Computed values

formula  case  method  remark  ΔE_rem (minimum over sites found, any ligands supplied by the surface) [eV]
H/c-TaN(100) (cubic phase) with 20.8 H atoms nm⁻² adsorbed on the originally clean surface  removal of one surface atom as NH3(g), 0.77 nm² slab cell  RPBE//r²SCAN+rVV10  not checked against measurements; a rebuilt layer, which a real surface needn't reach; an upper bound; r2SCAN+rVV10's magnetism here may be an artefact; the slab may be too thin; the starting surface has a lower form  3.57
diamond(100)-(2×1), with one H on each dimer atom, after replacing 1.0 H per nm² by F  removal of one surface atom as CF(g), 1.01 nm² slab cell  RPBE//r²SCAN+rVV10  not checked against measurements; an upper bound  8.22
Ge(111), with one H on each top Ge atom, after adsorbing 4.8 H per nm²  removal of one surface atom as GeH3(g), 1.25 nm² cell  r²SCAN+rVV10  not checked against measurements; a rebuilt layer, which a real surface needn't reach; an upper bound  3.00
4H-SiC(000-1), with one H on each top C atom, after adsorbing 6.1 H per nm²  removal of one surface atom as SiH3(g), 0.98 nm² cell  rev-vdW-DF2//r²SCAN+rVV10  not checked against measurements; a rebuilt layer, which a real surface needn't reach; an upper bound; on the hexagonally stacked one of this polytype's two terraces  3.53
C54-type TiSi₂(001), clean and reconstructed, after N adsorption at 11.5 nm⁻²  removal of one surface atom as Ti(g), 1.57 nm² slab cell  r²SCAN+rVV10  not checked against measurements; a rebuilt layer, which a real surface needn't reach; an upper bound  6.35
initially bare Rh(111), after adsorbing 12.1 F per nm²  removal of one surface atom as RhF3(g), 0.75 nm² cell  r²SCAN+rVV10  not checked against measurements; a rebuilt layer, which a real surface needn't reach; an upper bound; r2SCAN+rVV10's magnetism here may be an artefact  3.39
initially clean Cu₂O(111) with 2.4 adsorbed HBr molecules per nm²  removal of one surface atom as CuBr(g), 1.24 nm² slab cell  HSE06//r²SCAN+rVV10  not checked against measurements; a rebuilt layer, which a real surface needn't reach; an upper bound  2.28
Cl-adsorbed Au(100) (θ = 3.0 Cl/nm², initially adsorbate-free surface)  removal of one surface atom as Au(g), 1.34 nm² slab cell  r²SCAN+rVV10  not checked against measurements; an upper bound  4.24
initially clean GaAs(110) with 2.2 adsorbed HCl molecules per nm²  removal of one surface atom as AsCl3(g), 1.35 nm² slab cell  r²SCAN+rVV10  not checked against measurements; an upper bound  6.32
AlN(0001) with F:Al(top) = 3:4 after 6.0 HF per nm² have adsorbed  removal of one surface atom as NH3(g), 1.00 nm² slab cell  HSE06//r²SCAN+rVV10  not checked against measurements; a rebuilt layer, which a real surface needn't reach; an upper bound; the polar slab has an unscreened field  2.02
anatase TiO₂(001) fluorinated with 4.7 terminal F nm⁻², plus 1.6 HF nm⁻² adsorbed  removal of one surface atom as TiF4(g), 1.28 nm² slab cell  rev-vdW-DF2//r²SCAN+rVV10  not checked against measurements; a rebuilt layer, which a real surface needn't reach; an upper bound  2.66
H-adsorbed Mo(100) (θ = 1.3 H/nm², initially adsorbate-free surface)  removal of one surface atom as Mo(g), 0.79 nm² slab cell  r²SCAN+rVV10  not checked against measurements; an upper bound; r2SCAN+rVV10's magnetism here may be an artefact  6.42